Computed values

Calculations on In4Te2SeS (P3m1, trigonal) (ε_biax = +0.75% in the (0001) plane) with PBE+D3(BJ) yield a strain energy E$_s$ of 0.457 meV/atom and a ⟨σ$_∥$⟩ (tension positive) of 0.474 GPa. With GFN1-xTB (tight binding), we obtain for GaAlAs2 (R3m) (-0.8% biaxial strain in the (0001) plane) a strain energy E$_s$ of 1.207 meV/atom and a ⟨σ$_∥$⟩ (tension positive) of -1.050 GPa. With PET-OMat-S (machine-learned potential), we obtain for Al$_5$As$_3$P$_2$ (R3m, No. 160) (-1% biaxial strain in the (0001) plane) a volume of 22.1 Å3/atom. Calculations on CoFe$_2$MnNi$_8$ (C2/m, No. 12) (-1% uniaxial strain along [100]) with DFT-PBE yield a total magnetic moment per atom of 1.26 μB per atom.